First-principles data

an In₂GaAsP₂(010) slab (No. 9) (film 18.5 angstroms in thickness) was studied in PBEsol, where its EA equals 4.18 eV. NiPt (R-3m) was studied in LDA, where its mean atomic volume equals 12.7 Å3/atom. Within PBE, a MgAg₃(100) slab (No. 139) (film 8.2 angstroms in thickness) (remark: doubtful) is found to have a density of states within about 0.2 eV of the Fermi energy of 0.322 states/eV per atom. Mn substituting for Zn (site 2 of 2) in CdHgZn2S4 (P3m1) (1 in 8) was studied in HSEsol, where its calculated max. energy gap near E_F equals 1.670 eV, its calculated electronic gap between occupied and empty levels equals 1.670 eV, its total spin magnetic moment of the cell equals 5 Bohr magnetons and its largest atomic spin magnetic moment equals 4.290 Bohr magnetons. A neutral S-on-Se antisite in a sheet of In2SeS (36-atom cell) was studied in PBEsol (remark: doubtful), where its ionization potential (IP) equals 6.27 eV. Within PBE, a FeAlF₅(100) slab (No. 71) (film 7.2 angstroms in thickness) is found to have a surface formation energy of 0.54 J m⁻². Within PET-OMAD-S (machine-learned potential), Nb incorporated on the Ta sublattice in TaWSi₄ (No. 65) (on 1 of 6 sublattice sites) is found to have a substitutional energy of -0.27 eV. A sheet of In3AlGa2Se6 was studied in revPBE+D3(BJ) (remark: doubtful), where its EA equals 4.00 eV.